Simulation summary

PBEsol ΔSCF on r²SCAN geometries gives Ti on W's site in 2H-WSe2 (P63/mmc) (2H polytype, at the measured lattice, charge -2, atom: Se with 1 Ti at 2.52 Å and 2 W at 2.53 Å, 2.5 Å from the defect) (remark: such values missed their lab check, which had only other elements) a ΔBE(Se 3d) vs. defect-free bulk of -1.18 eV.